- R-3m Al4C3(0001) on Aem2 Bi2TeO5(100): r²SCAN+rVV10 with HSE06 band edges ΔEv (Al₄C₃ relative to Bi₂TeO₅) 2.53 eV, ΔEc (Al₄C₃ relative to Bi₂TeO₅) 1.59 eV
- ZnGeAs₂(100) grown on AlInAs₂(001) [zincblende (100)], fit 3: r²SCAN+rVV10 (remark: not checked against measurements) ΔEv (ZnGeAs₂ relative to AlInAs₂) 0.36 eV, ΔEc (ZnGeAs₂ relative to AlInAs₂) -0.18 eV